Calculations on wurtzite Al0.75Sc0.25N with 4.17% Be on the cation sublattice and 4.17% O on the anion sublattice (zero pressure, one Al34Sc12Be2N46O2 SQS, single-domain state) with r2SCAN+rVV10 (remark: not checked against measurements) yield a 33 component of the piezoelectric stress tensor e of 2.31 C/m2, a 31 component of the piezoelectric stress tensor e of -0.68 C/m2, a 15 component of the piezoelectric stress tensor e of -0.25 C/m2 and a clamped-film piezoelectric coefficient e31,f of -1.89 C/m2.
With LDA, we obtain for polar orthorhombic (space group No. 29) Hf0.5Zr0.5O2 with Ge on 3.12% of cation sites and uncompensated V_O on 1.56% of the O sublattice (at zero stress, single quasirandom Zr16Hf15GeO63 supercell without domain walls, tensor axes: 1 long axis, 3 along P (P = 0 in fluorite)) (remark: not checked against measurements) a 33 component of the piezoelectric stress tensor e of -1.63 C/m2, a 31 component of the piezoelectric stress tensor e of -1.20 C/m2, a 32 component of the piezoelectric stress tensor e of -1.56 C/m2, a 15 component of the piezoelectric stress tensor e of -0.32 C/m2 and a 24 component of the piezoelectric stress tensor e of 0.72 C/m2.
With PBEsol, we obtain for wurtzite-type GaN with yttrium substituted on 8.33% of the cation sites (film orientation (0001), +3% biaxial strain, single quasi-random Ga44Y4N48 supercell, mono-domain) (remark: not checked against measurements) a 33 component of the piezoelectric stress tensor e of 1.54 C/m2, a 31 component of the piezoelectric stress tensor e of -0.23 C/m2, a 15 component of the piezoelectric stress tensor e of -0.13 C/m2 and a clamped-film piezoelectric coefficient e31,f of -0.74 C/m2.
With r2SCAN+rVV10, we obtain for polar orthorhombic Hf0.5Zr0.5O2 (space group 29) with cation-site Be at 3.12% and compensating O vacancies on 1.56% of the O sublattice (ε_biax = -2%, (001) film, one Zr16Hf15BeO63 SQS, monodomain, axes: 1 long, 3 along P (P = 0 in fluorite)) (remark: not checked against measurements; functionals disagree widely) a 33 component of the piezoelectric stress tensor e of -0.95 C/m2.
With LDA, we obtain for wurtzite GaN with 4.17% Be and 4.17% Ti on the cation sublattice (zero pressure, one Ga44Be2Ti2N48 SQS, single-domain state) (remark: not checked against measurements) a 33 component of the piezoelectric stress tensor e of 0.80 C/m2, a 31 component of the piezoelectric stress tensor e of -0.42 C/m2, a 15 component of the piezoelectric stress tensor e of -0.28 C/m2 and a clamped-film piezoelectric coefficient e31,f of -0.63 C/m2.
Calculations on polar orthorhombic Hf0.5Zr0.5O2 (space group 29) with a cation-site Ge fraction of 6.25% (ε_biax = +1%, (001) film, one Hf15Zr15Ge2O64 SQS, monodomain, axes: 1 long, 3 along P (P = 0 in fluorite)) with LDA (remark: not checked against measurements) yield a 33 component of the piezoelectric stress tensor e of -2.00 C/m2, a 31 component of the piezoelectric stress tensor e of -2.33 C/m2, a 32 component of the piezoelectric stress tensor e of -1.80 C/m2, a 15 component of the piezoelectric stress tensor e of -0.44 C/m2 and a 24 component of the piezoelectric stress tensor e of 0.79 C/m2.
Calculations on Hf-substituted wurtzite ZnO (cation-site fraction 2.08%) with compensating cation vacancies (cation-site fraction 2.08%) (zero pressure, one Zn46HfO48 SQS, single-domain state) with PBEsol (remark: not checked against measurements; the gap is narrow, which makes responses unsure) yield a 33 component of the piezoelectric stress tensor e of 1.42 C/m2, a 31 component of the piezoelectric stress tensor e of -0.54 C/m2, a 15 component of the piezoelectric stress tensor e of -0.46 C/m2 and a clamped-film piezoelectric coefficient e31,f of -1.30 C/m2.
Calculations on wurtzite-type GaN with boron substituted on 4.17% of the cation sites (zero pressure, one Ga46B2N48 SQS, single-domain state) with LDA (remark: not checked against measurements) yield a 33 component of the piezoelectric stress tensor e of 0.78 C/m2, a 31 component of the piezoelectric stress tensor e of -0.45 C/m2, a 15 component of the piezoelectric stress tensor e of -0.30 C/m2 and a clamped-film piezoelectric coefficient e31,f of -0.64 C/m2.